{"compound": "wet-etch step in which aqueous HF₂⁻ breaks the Ti-O bond of the TiO₂ cluster model Ti(OH)₃-OTi(OH)₃", "system": "4 additional explicit H₂O, etchant at 1 mol L⁻¹, path starting with binding of the new group at the metal center", "method": "ωB97M-V/SMD//B3LYP-D4", "remark": "this method missed its lab check; includes the metal's uptake of water; the metal may hold too few waters; forms with a further bridge, which can be much lower, were left out", "reactant complex (RC) electronic energy relative to infinitely separated reactants [kJ mol⁻¹]": -103.8, "relative electronic energy of TS1 (Ti–F bond forming, separated reactants = 0) [kJ mol⁻¹]": -97.3, "electronic energy change from the separated reactants to the first intermediate (metal bearing a new group other than water, bond still intact) [kJ mol⁻¹]": -135.3, "electronic energy of the second transition state (formation of the Ti–F bond) with respect to the isolated reactants [kJ mol⁻¹]": -111.1, "ΔE_elec (separated reactants → Int2, bond intact, new metal-bound group other than H2O) [kJ mol⁻¹]": -155.0, "ΔE(TS3, Ti–O cleavage) relative to isolated reactants [kJ mol⁻¹]": -114.9}